First-principles data

crystal & case & method & remark & ¹¹⁵In nuclear quadrupole coupling constant (C_Q) [MHz] & η (EFG) \\
\hline
low-density amorphous structure of InGaZnO$_{4}$ at 4.75 grams per cubic centimetre & In atom (neighbours O at 2.02, 2.06, 2.07 and 2.11 Å; nearest metal Ga at 3.13 Å; 2.48 Å from the defect) at an O vacancy (charge +2; the missing O was bonded to 1 In and 2 Ga; nearest metals In at 2.5 Å, Ga at 2.6 Å, Ga at 2.8 Å, Zn at 3.3 Å and Zn at 3.3 Å) & r2SCAN & such values missed their lab check, which had only other elements; a learned potential made the glass & 341 & 0.57 \\